InGaZnO₄ (amorphous, low density, 5.53 g/cm³), O atom (bonded to 1 In and 3 Zn; to 2 In and 2 Zn without the defect; 3.54 Å from the defect) at an O vacancy (charge +2; the missing O was bonded to 1 In and 3 Zn; nearest metals Zn at 2.1 Å, In at 2.2 Å, Zn at 2.7 Å, Zn at 2.8 Å and Ga at 3.3 Å) by LAK on r2SCAN geometries (remark: such values missed their lab check; a learned potential made the glass; the sign means little, as η is near 1) -> ¹⁷O quadrupole coupling C_Q (eQV_zz/h) 1.36 MHz